Simulation summary

BaAg2SiSeS3 in Cm by r2SCAN+D3(BJ) => formation energy from the elements -1.07 eV atom⁻¹
alpha-NaFeO2-type SrHfN2 in R-3m by HSE => formation energy from the elements -1.50 eV atom⁻¹
monoclinic Ag1 O2 Sr1 in C2/m by LDA => formation energy from the elements -1.76 eV atom⁻¹
MgSc2Ir in Fm-3m by optB88-vdW => formation energy from the elements -0.56 eV atom⁻¹
monoclinic Cu1 W7 in C2/m by AM05 (remark: doubtful: it includes the strain energy of another functional's geometry) => formation energy from the elements 0.19 eV atom⁻¹
tetragonal Al2 Mo5 V1 in P$\bar{4}$m2 by GGA-PBEsol => formation energy from the elements -0.25 eV atom⁻¹
rhombohedral Bi1 Cu2 Ga1 O6 in R3 by GGA-PBEsol => formation energy from the elements -0.95 eV atom⁻¹
monoclinic Cs1 H1 Te3 in P2$_{1}$ by GGA-PBEsol => formation energy from the elements -0.29 eV atom⁻¹